Calculated properties

## diamond cubic Si (Fd$\bar{3}$m), substitutional B impurity next to Ni at an interstitial site, most stable geometry for each charge state
HSEsol results
relaxation volume in charge state -1 with the Fermi level at the valence band maximum: -15.1 Å^3
V$_{rel}$ (q = -1, E$_{F}$ = CBM): -12.3 Å^3
strain derivative of the defect formation energy, dE_f/dε, for biaxial tension in the (001) plane, q = -1, E$_{F}$ at the VBM: 117 meV/%
rate of change of the formation energy with uniaxial-stress tensile strain along [110], q = -1, Fermi energy at the valence band edge, lowest value over orientations: 52 meV/%
maximum strain derivative of the defect formation energy over orientations, uniaxial tension along [110], charge state -1, Fermi level at the VBM: 57 meV/%

## beta-Ga$_{2}$O$_{3}$, Cr at the Ga position, charge +2, spin 1/2, on the Ga site with 4 O at a mean 1.84 Å, about Cs symmetry, nucleus: O with 1 Cr at 1.69 Å and 1 Ga at 2.14 Å, 1.69 Å from the atom with the most spin
DD-PBE0 on HSE06 geometries results
isotropic ¹⁷O hyperfine constant A$_{iso}$: 1.75 MHz
¹⁷O axial hyperfine parameter b with A∥ = a + 2b: -8.87 MHz
Voronoi spin population of the atom: -0.015 electrons

## Sn substituted at the Cu position in non-crystalline Cu$_{50}$Ta$_{50}$, averaged over sites
RPBE on r2SCAN geometries results
remark: not checked against measurements; a learned potential made the glass; only 2 sites gave a value
E$_{sub}$ with μ_Sn and μ_Cu set to the bulk elements: 0.31 eV

## MeSH adsorbed on bare CoSi2(111), ending in a Si-Co-Si trilayer, adsorbed without dissociation, 0.91/nm²
r2SCAN+rVV10 results
adsorption-induced deformation energy of the surface: 0.37 eV
molecular deformation energy on adsorption: 0.02 eV
interaction energy (E$_{int}$) of the distorted fragments, adsorbate and surface: -1.53 eV
nonlocal dispersion contribution to the adsorption energy: -0.28 eV
change in zero-point vibrational energy on adsorption: 0.06 eV
highest harmonic vibrational frequency of the adsorbate: 3146 cm-1

## Cl on O's site in amorphous In-Ga oxide (In:Ga = 1:5), at an O site originally bonded to Ga at 1.85 Å, Ga at 1.86 Å, In at 2.18 Å, Fermi level at the conduction band minimum, against ½Cl2 and ½O2
r2SCAN meta-GGA results
remark: a learned potential made the glass; not checked against measurements; one site in one model
E$_{f}$ (q = +1): 2.02 eV

## wurtzite AlN, missing Al atom, total magnetic moment 1 μB for q = -2 and 0 μB for q = -3, metastable configuration at q = -2
r2SCAN meta-GGA results
remark: such energies were too low in their lab check
vertical optical emission energy, conduction band to defect, charge -2 before capture: 1.89 eV
vertical absorption energy for exciting an electron from the defect at charge -3 to the conduction band: 3.03 eV
vertical photoluminescence energy for hole capture at charge -3: 1.88 eV
vertical optical ionization energy, hole to the valence band, initial charge state -2: 3.01 eV

## interstitial B in the coincidence interface between Ta-terminated WC-type TaN(0001) and Si-terminated CoSi$_{2}$(111), area per solute 0.86 nm², supercell with 7:12 surface cells, rotation angle 10.9°, in-plane strains in TaN of -2.2% and -2.2%
DFT (PBEsol) results
remark: the same calculation in r2SCAN missed its lab check; an idealized interface, with no sites tried inside the TaN; the conductor would break within itself first
Rice-Wang change in work of separation per solute atom, solute on the CoSi$_{2}$ fracture surface (negative if embrittling): 0.81 eV

## amorphous InGaZnO$_{4}$ with a low mass density of 5.53 g cm⁻³, O atom (bonded to 1 In, 1 Ga and 2 Zn at 1.86 to 2.16 Å), pristine, quenched model 4
r2SCAN with semicore states results
remark: such values missed their lab check; a learned potential made the glass
¹⁷O quadrupole coupling C_Q (eQV_zz/h): 3.21 MHz

## wurtzite GaN with Y on 16.7% of the cation sites, (0001) film at +2% biaxial strain, one quasi-random Ga40Y8N48 cell
DFT (PBEsol) results
remark: not checked against measurements
static dielectric constant perpendicular to c at fixed strain: 11.82
static k value along c at fixed strain: 14.23

## the reaction CH2C* + O* → CHC* + OH* on W(110)
r2SCAN+rVV10//rev-vdW-DF2 results
remark: the same calculation in rev-vdW-DF2 missed its lab check; a lower path, on which other bonds change too, may exist
activation energy E$_{a}$ (reference: reactants adsorbed separately): 1.60 eV

## wet-etch step in which aqueous HF cleaves the Si-Si bond of the SiH(GeH$_{3}$)$_{2}$-SiH$_{3}$ cluster representing SiGe, direct mechanism with no adduct intermediate, 3 additional explicit waters, etchant concentration 1 mol/L
PBE0-D3(BJ)/SMD//B3LYP-D4 results
remark: this method missed its lab check
Gibbs free energy of the reactant complex relative to the separated reactants at 25 °C: 28.5 kJ/mol
ΔG(separated reactants → TS, 25 °C) for concerted Si–F formation, Si–Si cleavage and 3 H transfers: 126.4 kJ/mol
free energy of the product complex with respect to the isolated reactants at 25 °C: -11.5 kJ/mol

## zinc-blende AlP (F$\bar{4}$3m), S at the P position, +1 charge state, 1 × 10²⁰ defects per cm³, at 300 K within the relaxation time approximation, excluding scattering by free carriers
r2SCAN + T-matrix and Boltzmann transport results
remark: this method missed its lab check on dopants that give free carriers; the defect's scattering is probably a little low
cut-off frequency below which phonon modes account for 50% of the lattice heat conduction: 3.2 THz
phonon mean free path at 50% cumulative thermal conductivity: 190 nm